crystal  symmetry  theory  remark  result
CsRb₃Na₄Se₂Te₂  I4mm  GGA-PBEsol  -  average ε∞ 4.239; long-wavelength refractive index n∞ averaged over polarisation directions 2.059; extraordinary minus ordinary refractive index -0.012
CsMg4As3  P4/mmm  GGA-PBEsol  doubtful  average ε∞ 7.698; long-wavelength refractive index n∞ averaged over polarisation directions 2.775